DFT results

Si0.5Ge0.5(100)-(2×1), with one Cl on each dimer atom, etch step (*Si)2SiCl2 → the surface without it + SiCl2(g) (SiCl2 leaving; once the site has reacted with 1 HCl), at the Si that starts bonded to Cl at 2.06, Cl at 2.07, Si at 2.36 and Si at 2.38 Å, whose 2.36 Å bond breaks, whose 2.38 Å bond breaks, 1.22 nm² cell by r2SCAN+rVV10 (remark: includes the strain of a crowded layer; one random arrangement of the alloy; other bonds change too) → change in the cell's outward dipole (after the step, with any gaseous product gone, from the surface before the step) 0.03 e Å
germanium (100)-(2×1) surface whose dimers each carry one OH and one H, with OH always on the same side of the row, etch step (*Ge)2(*GeH)Ge(OH) + HBr(g) → (*Ge)2(*GeH)GeBr + H2O(g) (HBr replacing OH), at the Ge initially bonded to O at 1.80 Å and to Ge at 2.44, 2.45 and 2.52 Å, breaking its 1.80 Å bond, 1.28 nm² cell by r2SCAN+rVV10 (remark: the saddle covers only a later part of the step) → change in the cell's outward dipole (at the transition state, from the surface before the step) -0.04 e Å, Hirshfeld charge of the reacting Ge atom (at the transition state) 0.16 e, Hirshfeld charge of the reacting O atom (at the transition state) -0.22 e, Hirshfeld charge of the reacting Br atom (at the transition state) -0.18 e, Hirshfeld charge of the reacting H atom (at the transition state) 0.14 e
amorphous SiO$_2$ terminated by -OSi(CH₃)₃ at 2.1 nm⁻² and -OH at 2.1 nm⁻², etch step (*O)3Si(OH) + HF(g) + HF(g) → (*O)3SiF + HF(g) + H2O(g) (HF replacing OH, with a second HF as the proton's relay), Si center with Si-O distances of 1.60, 1.61, 1.62 and 1.65 Å before reaction, 1.62 Å bond cleaved, 1.45 nm² simulation cell by r2SCAN+rVV10 (remark: one patch of a glass that a learned potential made; one site of one small amorphous model) → change in the cell's outward dipole (after the step, with any gaseous product gone, from the surface before the step) 0.13 e Å
clean In$_{0.5}$Ga$_{0.5}$As(110) surface, etch step HF(g) → F (on 1 Ga) + H (on 1 As) (HF splitting its H-F bond, starting over Ga and As), simulation box with 1.46 nm² in-plane area by r2SCAN+rVV10 (remark: the alloy is an ordered stand-in) → change in the cell's outward dipole (at the transition state, from the surface before the step) -0.06 e Å, change in the cell's outward dipole (with the products adsorbed, from the surface before the step) -0.16 e Å
hydroxylated c-In$_2$O$_3$(111) (bixbyite) with 3.4 bridging OH per nm², etch step *In + *OH + HBr(g) → *In-Br + H2O(g) (HBr turning OH into H2O), simulation box with 1.78 nm² in-plane area by r2SCAN+rVV10 → change in the cell's outward dipole (after the step, with any gaseous product gone, from the surface before the step) -0.28 e Å
anatase TiO$_2$(101) without adsorbates, reaction MeOH → OMe* + H* (dissociative adsorption), simulation box cross-sectional area: 1.16 nm2 by r2SCAN+rVV10 → change in the cell's outward dipole (with the products adsorbed, from the surface before the step) 0.30 e Å
Si(111), with one H on each top Si atom, etch step (*Si)GeF3 → *SiF + GeF2(g) (GeF2 leaving), 1.15 nm² cell by r2SCAN+rVV10 → change in the cell's outward dipole (at the transition state, from the surface before the step) 0.01 e Å, Hirshfeld charge of the reacting Si atom (at the transition state) 0.10 e, Hirshfeld charge of the reacting Ge atom (at the transition state) 0.46 e, Hirshfeld charge of the reacting F atom (at the transition state) -0.17 e, change in the cell's outward dipole (after the step, with any gaseous product gone, from the surface before the step) 0.45 e Å
amorphous InGaZnO4 with 6.9 OH per nm², reaction O-SiH(NMe2)2* + H2O → O-SiH(NMe2)(OH)* + HNMe2 (co-reactant's ligand exchange; following O-H* + SiH(NMe2)3 → O-SiH(NMe2)2* + HNMe2; the grafted Si is bonded to one O of the surface), 1.16 nm² cell by r2SCAN+rVV10 (remark: one patch of a glass that a learned potential made) → change in the cell's outward dipole (after the step, with any gaseous product gone, from the surface before the step) -0.04 e Å
clean Si(001)-2×1, strained by −1.5% in its plane, neutral As atom on Si's site, simulation box cross-sectional area: 2.29 nm2 by r2SCAN+rVV10 (remark: a carrier lies partly on the slab's underside) → change in the cell's outward dipole (with As in the sixth atomic layer, from the slab with As in the ninth atomic layer) 0.28 e Å
(0001) face of β-Si$_3$N$_4$ bearing 6.0 NH$_2$ and 6.0 NH per 100 Å², reaction Al-N-H* + AlMe3 → Al-N-AlMe2* + CH4 (next cycle's ligand exchange; following N-H* + AlMe3 → N-AlMe2* + CH4 and then N-AlMe2* + NH3 → N-AlMe(NH2)* + CH4 and then N-AlMe(NH2)* + NH3 → N-Al(NH2)2* + CH4; the grafted Al is bonded to one N and two NH2 of the surface), simulation box cross-sectional area: 1.50 nm2 by r2SCAN+rVV10 (remark: other bonds change too) → change in the cell's outward dipole (at the transition state, from the surface before the step) -0.38 e Å, highest occupied level of the slab (after the step, with any gaseous product gone, relative to vacuum) -4.96 eV, lowest unoccupied level of the slab (after the step, with any gaseous product gone, relative to vacuum) -1.08 eV, change in the cell's outward dipole (after the step, with any gaseous product gone, from the surface before the step) -0.44 e Å
diamond(100)-(2×1), with one H on each dimer atom, etch step (*C)2(*CH)CH + NF2(g) → (*C)2(*CH)C• + NHF2(g) (NF2• taking H), 1.01 nm² cell by r2SCAN+rVV10 → change in the cell's outward dipole (at the transition state, from the surface before the step) -0.45 e Å, change in the cell's outward dipole (after the step, with any gaseous product gone, from the surface before the step) -0.08 e Å
bare monoclinic ZrO2(001), etch step *OH + *OH → *O + H2O(g) (H2O forming from OH and a neighbouring OH; once the site has reacted with 2 HF), 1.07 nm² cell by r2SCAN+rVV10 (remark: the surface is metastable, as it has a lower form) → change in the cell's outward dipole (at the transition state, from the surface before the step) 0.10 e Å, highest occupied level of the slab (after the step, with any gaseous product gone, relative to vacuum) -7.57 eV, lowest unoccupied level of the slab (after the step, with any gaseous product gone, relative to vacuum) -3.59 eV, change in the cell's outward dipole (after the step, with any gaseous product gone, from the surface before the step) -0.10 e Å
bare amorphous Al2O3, etch step *OH + *OH → *O + H2O(g) (H2O forming from OH and a neighbouring OH; once the site has reacted with 2 HF), at a site with one O that starts bonded to H at 0.97, Al at 1.86 and Al at 1.87 Å, whose 0.97 Å bond breaks, 1.11 nm² cell by r2SCAN+rVV10 (remark: one patch of a glass that a learned potential made) → change in the cell's outward dipole (at the transition state, from the surface before the step) 0.30 e Å, highest occupied level of the slab (after the step, with any gaseous product gone, relative to vacuum) -7.47 eV, lowest unoccupied level of the slab (after the step, with any gaseous product gone, relative to vacuum) -3.11 eV, change in the cell's outward dipole (after the step, with any gaseous product gone, from the surface before the step) -0.22 e Å
clean GaP(110), reaction Be (adatom) + Ga (top layer) → Be (top layer) + Ga (adatom) (incorporation of an adatom), 1.25 nm² cell by r2SCAN+rVV10 → change in the cell's outward dipole (with Be in the top layer, and the Ga atom that it displaced as an adatom nearby, from the slab with Be as an adatom) 0.11 e Å
H-covered Si(001)-2×1, strained by +1.5% in its plane, neutral Sb atom on Si's site, 2.44 nm² cell by r2SCAN+rVV10 (remark: a state is metallic, and so sensitive to the k-mesh) → change in the cell's outward dipole (with Sb in the third atomic layer (between the dimer rows), from the slab with Sb in the ninth atomic layer) 0.37 e Å, change in the cell's outward dipole (with Sb in the third atomic layer (under a dimer row), from the slab with Sb in the ninth atomic layer) 0.31 e Å, change in the cell's outward dipole (with Sb in the fourth atomic layer (between the dimer rows), from the slab with Sb in the ninth atomic layer) 0.28 e Å, change in the cell's outward dipole (with Sb in the fourth atomic layer (under a dimer row), from the slab with Sb in the ninth atomic layer) 0.29 e Å, change in the cell's outward dipole (with Sb in the sixth atomic layer, from the slab with Sb in the ninth atomic layer) 0.17 e Å
H-terminated Si(001)-(2×1) slab with both in-plane lattice constants changed by −3.0%, neutral Al atom on Si's site, simulation box cross-sectional area: 2.22 nm2 by r2SCAN+rVV10 → change in the cell's outward dipole (with Al in the top atomic layer, from the slab with Al in the ninth atomic layer) -0.18 e Å, change in the cell's outward dipole (with Al in the second atomic layer, from the slab with Al in the ninth atomic layer) -0.05 e Å, change in the cell's outward dipole (with Al in the third atomic layer (between the dimer rows), from the slab with Al in the ninth atomic layer) -0.14 e Å, change in the cell's outward dipole (with Al in the third atomic layer (under a dimer row), from the slab with Al in the ninth atomic layer) -0.22 e Å, change in the cell's outward dipole (with Al in the fourth atomic layer (between the dimer rows), from the slab with Al in the ninth atomic layer) -0.02 e Å, change in the cell's outward dipole (with Al in the fourth atomic layer (under a dimer row), from the slab with Al in the ninth atomic layer) -0.10 e Å